Calculated properties

Compound; Symmetry; System; Method; Result
intermetallic WPd4 (001); I4/m, #87; 9.6 Å thin film; DFT-PBEsol; calculated energy band gap 0.0 eV
K3WS4; I-43m; -; r2SCAN-L; density of electronic states g(E) within roughly 0.2 eV on either side of the Fermi level 0.729 states/eV per atom
intermetallic AuAl; Pnma, #62; -; OFR2; density of electronic states g(E) within roughly 0.2 eV on either side of the Fermi level 0.236 states/eV per atom
SnZn2GeN4; Pc, #7; -; DFT-r2SCAN; "crystal density 6.319 g/cc; avg. NN distance rNN 1.932 angstrom; lattice parameter a 5.340 angstrom; cell length b 5.658 angstrom; length of lattice vector c 8.467 angstrom; lattice angle β of the conventional cell 129.0 deg"